DFT results

LAK on r²SCAN geometries run on InGaZnO4 in the amorphous state, In atom (neighbours O at 2.11, 2.11, 2.18, 2.24, 2.25 and 2.32 Å; nearest metal Zn at 2.93 Å; 4.83 Å from the defect) at an O vacancy (charge +1; the missing O was bonded to 1 Ga and 2 Zn; nearest metals Ga at 1.7 Å, Zn at 2.1 Å, Zn at 2.4 Å, Ga at 3.2 Å and Ga at 3.4 Å) (remark: a learned potential made the glass; it may ionize in a larger cell; this form is never the stable one in HSE06) finished: local s spin magnetization inside the PAW sphere = 0.008 electrons, p-electron spin moment of the atom within its PAW sphere = 0.004 electrons, l = 2 spin population in the atom's PAW augmentation sphere = 0.001 electrons